First-principles data

Formula & Space group & System & Functional & Remark & E_f [eV] \\
\hline
KAg3CdC6N6 & P312, trigonal & neutral H interstitial, 34-atom supercell, referenced to the pure elements & PBEsol & doubtful: the cell isn't fully relaxed & 1.4 \\